DFT results

PBEsol predicts that the (11-20) FeCoNi₃ surface (space group R3m, no. 160) (thickness t = 6.1 Å) has an average nearest-neighbor distance of 2.366 angstrom, a vertical distance between the film's topmost and bottommost nuclei of 4.910 angstrom and a minimum distance between any two atoms of 2.314 angstrom. PBEsol gives the (110) surface of chalcopyrite CuGaTe2 (space group I-42d) (6.4 Å film) an average nearest-neighbor distance of 2.533 angstrom, a vertical distance between the film's topmost and bottommost nuclei of 4.819 angstrom and a minimum distance between any two atoms of 2.498 angstrom. r2SCAN predicts that the (110) Ba₄CaAg surface (space group P4/mmm, no. 123) (thickness t = 8.7 Å) has an average nearest-neighbor distance of 3.768 angstrom, a vertical distance between the film's topmost and bottommost nuclei of 6.368 angstrom and a minimum distance between any two atoms of 3.370 angstrom. HSE06 predicts that the (100) surface of LiCaBi (space group Pnma) (3.8 Å film) has an average nearest-neighbor distance of 2.889 angstrom, a vertical distance between the film's topmost and bottommost nuclei of 2.657 angstrom and a minimum distance between any two atoms of 2.799 angstrom.